Formula, Space group, Case, Method, Remark, Result
ScAuGa, P6̄m2, "neutral Sc vacancy (V_{Sc}) (site 1 of 2), 36-atom supercell", GGA-PBEsol, doubtful, mean density of states in a window of roughly ±0.4 eV centred on EF 0.505 states/eV per atom
Bi₂InSe₄I, C2/m, "neutral Se vacancy (V_{Se}) (next to 2 Bi and 1 In), 24-atom supercell", Hartree-Fock, -, calculated largest spacing between adjacent energy levels near the Fermi level 6.191 eV; calculated electronic gap between occupied and empty levels 6.191 eV
rocksaline MgMoN₂, -, "substitutional Na impurity at the Mo site (Na_{Mo}), 1-in-8 replacement", r²SCAN, -, ΔE_sub 6.28 eV
MgSc₄Ag, -, "(101) thin film, approximately 13 Å thick", GGA-PBEsol, -, WF 3.20 eV
ScRuCoP₂, I4̄m2, -, DFT-LDA, -, mean density of states in a window of roughly ±0.2 eV centred on EF 0.462 states/eV per atom
Ti₂InN, P6₃/mmc, "substitutional Pd impurity at the In site (Pd_{In}), 1-in-8 replacement", GGA-PBEsol, -, mean density of states in a window of roughly ±0.4 eV centred on EF 0.512 states/eV per atom
Ca₂TaPt₃Ge₄, P4̄m2, -, r2SCAN-L, -, mean density of states in a window of roughly ±0.4 eV centred on EF 0.410 states/eV per atom
SbTeBr, P3m1, "2D sheet, number of layers: 1", r2SCAN+D3(BJ), -, cleaving energy 0.29 J m-2